Formula  Space group  Method  Result
hexagonal Y$_{2}$O$_{2}$(CN$_{2}$)  No. 194  GW (G₀W₀@r2SCAN)  calculated least direct gap 5.97 eV; quasiparticle weight at valence top 0.79; quasiparticle weight at conduction bottom 0.85; calculated band gap with spin-orbit coupling 5.92 eV; calculated least direct gap with spin-orbit coupling 5.95 eV
KPbSnBr6  P-31c  r2SCAN+rVV10  mean Bader charge (K) 0.85 e; mean Bader charge (Pb) 1.21 e; mean Bader charge (Sn) 1.46 e; mean Bader charge (Br) -0.59 e
hexagonal ytterbium rhodium arsenide (YbRh$_{6}$As$_{4}$)  No. 187  r2SCAN  plasma frequency 2.61 eV; rms Fermi velocity 2.47 ×10⁵ m/s; resistivity times mean free path 19.8 ×10⁻¹⁶ Ω m²; lowest plasma frequency 2.59 eV; highest plasma frequency 2.66 eV; resistivity times mean free path along best axis 19.6 ×10⁻¹⁶ Ω m²
orthorhombic intermetallic TaMnCo  No. 74  r2SCAN  interband ε2 (3 eV) 19; interband ε2 (5 eV) 11
hexagonal scandium nickel phosphide (Sc$_{2}$Ni$_{12}$P$_{7}$)  No. 174  r2SCAN  permittivity at 633 nm (ε1) 1.2; permittivity at 633 nm (ε2) 16
ScHfSnC  P-3m1  r2SCAN  colour CIELAB (L*) 77; colour CIELAB (a*) -2; colour CIELAB (b*) 3; colour CIELAB (C*) 4
tetragonal intermetallic LiCoGa$_{5}$  No. 123  r2SCAN  wavelength (dip in reflectance) 530 nm; reflectance (dip in reflectance) 59 %
Sc2(SeO4)3  P21/c  r2SCAN  electron mass (at 2° from the normal to the ab plane) 1.4 m_e; electron mass (at 2° from a) 1.9 m_e; electron mass (along b) 2.0 m_e
rhombohedral NpNBr  No. 166  r2SCAN+rVV10 shifted to the HSE06 gap  calculated onset above band gap 0.00 eV; onset of direct absorption at 10 per μm 1.83 eV; direct absorption at 589 nm 11 per μm; efficiency of an ideal solar cell 0.5 μm thick by direct absorption 27.1 %
orthorhombic intermetallic BaMgAuAl$_{2}$  No. 44  r2SCAN  absorption of a small sphere in water (400 to 700 nm) 19 μm²/μm³; absorption of a small sphere in water (700 to 1350 nm) 5.4 μm²/μm³
tetragonal rubidium radium uranium oxide (Rb$_{2}$RaU$_{2}$O$_{7}$)  No. 139  r2SCAN+U shifted to the HSE06 gap  refractive index at long wavelengths 1.92; electronic permittivity 3.68; refractive index at 589 nm 1.96; birefringence at long wavelengths 0.050; birefringence at 589 nm 0.049; Abbe number 33
tetragonal intermetallic Zr$_{2}$MnZn  No. 123  r2SCAN  plasma frequency 3.67 eV; rms Fermi velocity 3.62 ×10⁵ m/s; resistivity times mean free path 14.0 ×10⁻¹⁶ Ω m²; lowest plasma frequency 2.31 eV; highest plasma frequency 4.19 eV; resistivity times mean free path along best axis 10.8 ×10⁻¹⁶ Ω m²
ScCuGe  P-62m  r2SCAN  interband ε2 (0.5 eV) 19; interband ε2 (0.75 eV) 23; interband ε2 (1 eV) 26; interband ε2 (1.25 eV) 27; interband ε2 (1.5 eV) 23; interband ε2 (2 eV) 19
hexagonal intermetallic Mn$_{3}$Ir  No. 194  r2SCAN  magnetisation 0.83 T; spin polarisation at Fermi level -33 %
CsPt2B2  C2/m  r2SCAN  permittivity at 633 nm (ε1) 5.8; permittivity at 633 nm (ε2) 0.77
monoclinic cobalt platinum chloride (CoPtCl$_{6}$)  No. 15  r2SCAN+U+rVV10  net magnetic moment 0.0 μB/atom
Ta3S2  I4/mmm  r2SCAN+rVV10  nearest neighbours (Ta–S) 2.56 Å
BiInO2  R-3m  r2SCAN  states at Fermi level with spin-orbit coupling 0.17 per eV per atom
monoclinic yttrium aluminum silicide (Y$_{4}$Al$_{5}$Si$_{2}$)  No. 10  r2SCAN  colour CIELAB (L*) 77; colour CIELAB (a*) 2; colour CIELAB (b*) 0.00; colour CIELAB (C*) 2
monoclinic technetium phosphide (Tc$_{2}$P$_{3}$)  No. 12  r2SCAN  permittivity at 633 nm (ε1) 16; permittivity at 633 nm (ε2) 12
orthorhombic intermetallic La$_{6}$ZnIn$_{5}$  No. 65  r2SCAN  absorption of a small sphere in water (400 to 700 nm) 18 μm²/μm³; absorption of a small sphere in water (700 to 1350 nm) 4.2 μm²/μm³
hexagonal yttrium iridium boride (Y$_{2}$Ir$_{9}$B$_{6}$)  No. 191  r2SCAN  states at the Fermi level per eV per atom of its element (Y 4d) 0.36; states at the Fermi level per eV per atom of its element (Ir 5d) 0.18; states at the Fermi level per eV per atom of its element (B 2p) 0.11
triclinic MnAu$_{2}$(CN)$_{8}$·8H$_{2}$O  No. 2  r2SCAN+rVV10  bulk modulus 19 GPa
monoclinic intermetallic BaAu$_{2}$In$_{2}$  No. 12  r2SCAN  states at the Fermi level 0.51 per eV per atom
tetragonal intermetallic SrAu$_{4}$Sn$_{6}$  No. 121  r2SCAN  reflectance (450 nm) 65 %; reflectance (550 nm) 66 %; reflectance (633 nm) 68 %; reflectance (650 nm) 68 %
tetragonal francium tantalum iodide (Fr$_{2}$TaI$_{6}$)  No. 139  r2SCAN+rVV10  formation energy -1.1 eV/atom
trigonal MnIrAsO$_{6}$  No. 163  r2SCAN+U  states at the Fermi level per eV per atom of its element (Mn 3d) 0.076; states at the Fermi level per eV per atom of its element (Ir 5d) 0.73; states at the Fermi level per eV per atom of its element (As 4s) 0.017; states at the Fermi level per eV per atom of its element (As 4p) 0.015; states at the Fermi level per eV per atom of its element (O 2p) 0.11
skutterudite PrOs$_{4}$Sb$_{12}$  -  r2SCAN  formation energy -0.2 eV/atom
Sc2HfRh3  Cmmm  r2SCAN  unscreened plasma energy of free electrons 5.31 eV; least unscreened plasma energy over polarisations 5.04 eV; lowest plasmon 12.00 eV; plasmonic quality −ε1/ε2 at 633 nm 0.28; sunlight absorbed by an opaque piece 45 %; daylight through a 10 nm film 45 %
orthorhombic CrPS$_{3}$  No. 62  r2SCAN+rVV10  mean Bader basin volume (Cr) 9.3 Å³; mean Bader basin volume (P) 18.2 Å³; mean Bader basin volume (S) 23.4 Å³
LaNi2SbP  P4/nmm  r2SCAN  permittivity at 633 nm (ε1) 1.6; permittivity at 633 nm (ε2) 16
orthorhombic rubidium molybdenum selenide (Rb$_{2}$MoSe$_{4}$)  No. 62  r2SCAN+rVV10 shifted to the HSE06 gap  calculated onset above band gap 0.21 eV; onset of direct absorption at 10 per μm 2.03 eV; direct absorption at 589 nm 16 per μm; efficiency of an ideal solar cell 0.5 μm thick by direct absorption 24.6 %